With HSE06-D3(BJ)//r²SCAN+rVV10, we obtain for the etch step (*N)2(*NH)SiF + HF(g) + HF(g) → (*N)2SiF2 + *NH2 + HF(g) (HF breaking the Si-N back bond (to *NH), with a second HF as the proton's relay) on non-crystalline Si3N4 with surface concentrations [NH2] = 4.3 nm⁻² and [NH] = 4.3 nm⁻² (1.16 nm² slab cell, reaction at the Si with starting bonds of 1.61 Å to F and 1.70, 1.78 and 1.82 Å to N, of which the 1.70 Å one is cleaved) (remark: its edge-sharing tetrahedra may be unusually reactive; one patch of a glass that a learned potential made; one site of one small amorphous model; the path runs on past a lower adduct; the surface is metastable, as it has a lower form) a calculated electronic gap of the thin product slab (surface states included, no gas-phase products present) of 4.53 eV, a vacuum-referenced energy of the slab's highest occupied state after reaction and desorption of any volatile product of -5.53 eV and a lowest unoccupied eigenvalue of the reacted slab, referenced to the vacuum level, with no gas-phase products present of -1.00 eV.
With r²SCAN+rVV10, we obtain for the reaction O-H* + In(acac)3 → O-In(acac)2* + Hacac (first ligand exchange) on α-cristobalite SiO2(101) surface with 4.9 single silanol groups/nm² (1.63 nm² supercell) a calculated final-state band gap Eg of the thin slab (with surface states, without any gas-phase product) of 3.43 eV.
With HSE06-D3(BJ)//r²SCAN+rVV10, we obtain for the etch step (*Si)3SiBr + H2O(g) + H2O(g) → (*Si)3Si(OH) + HBr(g) + H2O(g) (H2O replacing Br, with a second H2O as the proton's relay) on Si(111):Br (1 Br per top Si) (1.15 nm² surface cell) (remark: its k-points omit Γ, so the gap may be too wide) a calculated band gap of the thin slab before the reaction step, including surface states of 1.71 eV, an E_HOMO (slab, before reaction, vs. vacuum) of -6.01 eV, a vacuum-referenced lowest unoccupied eigenvalue of the slab prior to the step of -4.29 eV, a calculated electronic gap of the thin product slab (surface states included, no gas-phase products present) of 1.73 eV, a vacuum-referenced energy of the slab's highest occupied state after reaction and desorption of any volatile product of -5.97 eV and a lowest unoccupied eigenvalue of the reacted slab, referenced to the vacuum level, with no gas-phase products present of -4.24 eV.